crystal & space group & functional & E$_{g}$^dir (QSGW) [eV] \\
\hline
RbTlMg2F6 & Fm-3m & QSGW & 10.43 \\